First-principles data

crystal & space group & case & method & ħω_p (Drude) [eV] \\
\hline
tetragonal Hf3 Si2 & P4/mbm & - & r²SCAN, from the optical spectrum & 3.58 \\
BaPd2As2 & P4/mmm & - & r²SCAN, from the optical spectrum & 4.23 \\
tetragonal As2 Cu2 Sr1 & P4/nmm & - & r²SCAN, from the optical spectrum & 4.59 \\
hexagonal Ca1 Ga1 Hg1 & P-6m2 & - & r²SCAN, from the optical spectrum & 5.44 \\
Sr2AgZn3 & Imm2 & - & r²SCAN, from the optical spectrum & 4.87 \\
MgIrSn & F-43m & wavelength: 633, thickness: 10 & PBEsol, from the optical spectrum & 6.53 \\
trigonal Li4 Si3 Zn5 & P3m1 & - & r²SCAN+rVV10, from the optical spectrum & 4.06 \\
orthorhombic Ni2 Sc1 Zr3 & Fmm2 & - & r²SCAN, from the optical spectrum & 2.80 \\
rhombohedral Ag2 B1 H4 K2 & R3m & - & r²SCAN+rVV10, from the optical spectrum & 3.11 \\
tetragonal Hg2 Sn2 Sr1 & I4/mmm & wavelength: 800, thickness: 10 & PBEsol, from the optical spectrum & 4.76 \\
orthorhombic Pd1 Sn2 & Cmce & - & r²SCAN, from the optical spectrum & 5.26 \\
Lu3BeB5 & P-62m & - & r²SCAN, from the optical spectrum & 4.86 \\
rhombohedral Ag2 I1 Sr2 & R-3m & - & r²SCAN+rVV10, from the optical spectrum & 3.70 \\
tetragonal Br1 Cs1 F1 & P4/mmm & - & r²SCAN, from the optical spectrum & 3.41 \\
cubic Ca1 In6 Sn1 & Fm-3m & - & r²SCAN, from the optical spectrum & 6.68 \\
tetragonal Ca1 Mg1 Sn2 & P4/mmm & wavelength: 633, thickness: 10 & PBEsol, from the optical spectrum & 6.55 \\
orthorhombic Ca1 Cd2 & Imma & - & r²SCAN, from the optical spectrum & 4.82 \\
tetragonal Ba1 Sr1 Zn1 & I4mm & wavelength: 633, thickness: 10 & PBE, from the optical spectrum & 3.37 \\
orthorhombic Al1 Ca1 In1 & Pnma & - & r²SCAN, from the optical spectrum & 3.39 \\
In2TeBr & R-3m & - & r²SCAN, from the optical spectrum & 3.86 \\
Sc2TaAlC2 & P63/mmc & wavelength: 633, thickness: 10 & PBEsol, from the optical spectrum & 4.56 \\
cubic ZnAs (zinc monoarsenide) & F-43m & - & r²SCAN+rVV10, from the optical spectrum & 6.40 \\
orthorhombic Ba1 Mg4 Si2 & Cmmm & - & r²SCAN+rVV10, from the optical spectrum & 4.01 \\
rock-salt scandium bismuthide & Fm-3m & - & r²SCAN, from the optical spectrum & 2.49 \\
orthorhombic Hf1 O35 Ta15 & Amm2 & wavelength: 633, thickness: 10 & PBEsol, from the optical spectrum & 3.69 \\
tetragonal O6 Pb1 Sc2 Zr2 & I4/mmm & - & r²SCAN, from the optical spectrum & 4.01 \\
orthorhombic In1 Mg1 Sn4 & Pmmm & - & r²SCAN, from the optical spectrum & 8.18 \\
hexagonal As1 Ba1 Pt1 & P6_3/mmc & - & r²SCAN, from the optical spectrum & 4.41 \\
cubic B1 Ir3 Y1 & Pm-3m & - & r²SCAN, from the optical spectrum & 4.04 \\
orthorhombic Nb1 P1 Se1 & Immm & - & r²SCAN+rVV10, from the optical spectrum & 3.01 \\
SrIn3 & Pm-3m & - & r²SCAN, from the optical spectrum & 6.91 \\
hexagonal Au4 Sr1 Zn1 & P-6m2 & - & r²SCAN+rVV10, from the optical spectrum & 6.15 \\